Computed values

Task: estimate the r2SCAN+rVV10 result for Co4I3Br9 (space group P1).
Answer: heat of formation -0.5 eV/atom